Formula & Symmetry & Functional & Calculated least direct gap [eV] & Calculated band gap with spin-orbit coupling [eV] \\
\hline
Li$_{2}$ZnF$_{4}$ & C2/m & HSE06 hybrid DFT & 7.68 & 7.63 \\